{"formula": "IGZO", "sg": "P2/m, no. 10", "case": "Zn_Ga-Al_Ga associate, Ga and Zn ordered in rows, charge 0, spin 1/2, about Cs symmetry, nucleus: Ga with 5 O at 1.88 to 2.19 Å, 4.06 Å from the atom with the most spin, mean of 2 alike", "xc": "r²SCAN on HSE06 geometries", "remark": "the isotropic part lacks core polarization; in a test radical the isotropic part was over 25% off the all-electron value", "⁶⁹Ga isotropic hyperfine coupling [MHz]": -4.60, "⁶⁹Ga anisotropic hyperfine parameter b (A∥ = a + 2b) [MHz]": 0.21}
{"formula": "aqueous reaction of water with Si(OH)3-NHSiH3 (a model cluster for silicon nitride) that breaks the Si–N bond with the help of H2PO4⁻", "case": "3 additional explicit water molecules, 1 M etchant, associative mechanism", "xc": "LC-ωPBE-D3(BJ)/SMD//B3LYP-D4", "remark": "this method missed its lab check; in ωB97M-V/SMD it lies below a neighboring minimum, so is no barrier from that side", "TS2 free energy referenced to the free reactants (H-transfer step, T = 25 °C) [kJ mol⁻¹]": 27.9}
{"formula": "interstitially incorporated Ru in H-containing amorphous SiOCN (11% H)", "case": "defect charge -1, EF at mid-gap, mean over cells (lowest-energy site in each)", "xc": "r2SCAN", "remark": "not checked against measurements; the glass is a bond-switching model", "solution energy with bulk ruthenium as the reference state [eV]": 3.37, "solution energy relative to a free Ru atom [eV]": -2.90}
{"formula": "non-crystalline HfF4", "case": "reaction Hf* + 4 F* + 2 NH3(g) → Hf vacancy + HfF4(NH3)2(g) at a top Hf atom (originally bonded to 6 F), surface area of 1.39 nm² per cell", "xc": "HSE06-D3(BJ)//r²SCAN+rVV10", "remark": "not checked against measurements; one site of one small amorphous model", "overall reaction energy per removed atom [eV]": 0.82}
{"formula": "fluorinated silicate glass (SiOF) containing 7 at.% F (Si36F8O68 cell)", "case": "one NO molecule, min.-energy site, 1 cell, d(center–nearest atom) = 2.95 Å in pristine glass, min. contact d(N···O) = 2.88 Å", "xc": "r²SCAN+rVV10", "remark": "not checked against measurements; the glass is a bond-switching model; the search can miss sites where the gas takes an electron or reacts", "insertion energy (from the gas phase, negative when bound) [eV]": -0.33, "zero-point energy correction to the solution energy [eV]": 0.03}
{"formula": "α-quartz SiO2", "sg": "P3221", "case": "As on Si's site next to Mg on Si's site, charge 0, spin 1/2, about C1 symmetry, nucleus: O with 2 Si at 1.61 to 1.62 Å, 2.62 Å from the atom with the most spin", "xc": "PBEsol on HSE06 geometries", "remark": "HSE06, which gave the structure, may spread the hole too far", "¹⁷O isotropic hyperfine coupling constant [MHz]": -7.53, "¹⁷O anisotropic HFCC A_aniso (A∥ = A_iso + 2A_aniso) [MHz]": -3.82, "electric quadrupole interaction constant eQV_zz/h of O-17 [MHz]": -4.89, "atomic spin population (Voronoi partitioning) [electrons]": 0.023}
{"formula": "antipolar orthorhombic (Pbca) HfO2 with Si on 12.5% of the cation sites, with the dopants filling adjacent cation planes in turn, normal to the polar phase's a axis", "case": "stress-free, Hf28Si4O64 cell", "xc": "r2SCAN", "remark": "not checked against measurements", "energy difference from the polar Pca2_1 phase, E − E(Pca2_1) [meV per formula unit]": 50.2}
{"formula": "pseudomorphic osmium on palladium (110)", "xc": "rev-vdW-DF2", "remark": "the same calculation in r2SCAN+rVV10 missed its lab check on wetting", "formation energy per atom of monolayer 1 relative to the unstrained bulk metal (negative = wetting) [eV]": 1.70, "differential formation energy per atom of monolayer 2 (reference: unstrained bulk metal) [eV]": -0.22, "differential formation energy per atom of monolayer 3 (reference: unstrained bulk metal) [eV]": 0.32, "surface energy change Δγ at 1 ML, with the film metal referenced to its bulk [J/m²]": 2.51, "Eb per atom at 1 ML vs. free atoms (positive = bound) [eV]": 7.01, "ΔE_bury per atom (first ML beneath one substrate layer) [eV]": -0.85}